Simulation summary

At the r²SCAN level, the KP2Rh2 (103) surface (space group I4/mmm, no. 139) (Rh termination above P) shows an electron work function of 3.99 eV.
At the r²SCAN level, the PtSnTe (001) surface (space group Pca21, no. 29) (Te termination above Pt) shows an electron work function of 5.11 eV.
At the r²SCAN level, the HfIr3Y2 (100) surface (space group P4/mmm, no. 123) (a half-occupied layer of Ir termination above Y2Hf) shows an electron work function of 3.79 eV.
At the r²SCAN level, the Pd3Sn4 (010) surface (space group C2/m, no. 12) (Pd3Sn4 termination above Pd3Sn4) shows an electron work function of 4.53 eV.
According to r²SCAN, the (010) surface of Ti5Ge (space group Cmmm) (ending in TiGe over Ti) has an electron work function of 3.75 eV.
According to r²SCAN, the (010) surface of 2-MnP4 (space group P-1) (ending in P over P and Mn) has an electron work function of 5.35 eV.
At the r²SCAN level, the Au4HfIn (001) surface (space group C2/m, no. 12) (Au termination above Au and Hf) shows an electron work function of 4.60 eV.
Experiment gives TaB (Cmcm) a work function of 2.9 eV. According to r²SCAN, the (010) surface of TaB (space group Cmcm) (ending in Ta over B) has an electron work function of 4.23 eV.